First-principles data

Ru1 Se1 Te1 Zr6 (P-6)
functional: rMS-RPBEl
DOS within ~0.4 eV of E_F: 0.775 states/eV per atom
Zr6RuTe2–Zr6RuSe2 mixing energy (P-62m endmembers as reference): -0.618 meV per atom

Fe2 Mn2 Ni3 (I4mm), Pt_{Ni} (next to 4 Fe, 4 Mn and 4 Ni), doped with 16.7% platinum
functional: AM05
remark: doubtful
DOS within ~0.4 eV of E_F: 1.233 states/eV per atom
electron spin polarization in an energy window around E_F: 8.96 %
net spin magnetisation per cell: 10.05 Bohr magnetons
highest spin moment of any atom: 2.495 Bohr magnetons

Au2 Ca1 (Imma), v_{Au}[0], 24-atom host supercell
functional: HSE06
DOS within ~0.4 eV of E_F: 0.289 states/eV per atom

Ga1 In2 Zr1 (P4/mmm), v_{In}[0], 32-atom host supercell
functional: r2SCAN+SOC
DOS within ~0.4 eV of E_F: 0.446 states/eV per atom

In3 S4 (I4_1/amd), Zn_{In} (6-fold site), on 1 of 12 sublattice sites
functional: HSE06
DOS within ~0.4 eV of E_F: 0.253 states/eV per atom

Ti4Al7Ge (C2), far pair
functional: vdW-DF3-opt1
DOS within ~0.4 eV of E_F: 0.503 states/eV per atom

Cu2 Ge1 La2 Sn1 (P-6m2)
functional: HSE06
DOS within ~0.4 eV of E_F: 0.225 states/eV per atom

Sc1 Zn5 Zr4 (P4/mmm), Zn_{Zr}[0] (site 2 of 2), 40-atom host supercell
functional: vdW-DF-cx
DOS within ~0.4 eV of E_F: 0.729 states/eV per atom

gold, In_{Au}, on 1 of 27 sublattice sites
functional: LDA (VWN)
remark: doubtful
DOS within ~0.4 eV of E_F: 0.275 states/eV per atom

Ga1 In3 La3 (P-1), In_{Ga}[0], 28-atom host supercell
functional: WC
DOS within ~0.4 eV of E_F: 0.928 states/eV per atom

In3 Pd2 (P-3m1), Co_{Pd}, on 1 of 12 sublattice sites
functional: PBEsol
DOS within ~0.4 eV of E_F: 0.317 states/eV per atom

Co1 Nb1 Ta1 (Fmmm)
functional: r2SCAN
DOS within ~0.4 eV of E_F: 0.903 states/eV per atom

A15 Cr3Pt (Pm-3n), Sn_{Pt}, on 1 of 8 sublattice sites
functional: LDA
DOS within ~0.4 eV of E_F: 1.287 states/eV per atom

Al3 Hf3 Rh2 (P-62m)
functional: r2SCAN+SOC
DOS within ~0.4 eV of E_F: 0.455 states/eV per atom

Ag1 Ta8 (C2/m)
functional: r2SCAN
DOS within ~0.4 eV of E_F: 0.850 states/eV per atom

Rh2 Zr1 (Pnma)
functional: HSE06
DOS within ~0.4 eV of E_F: 0.517 states/eV per atom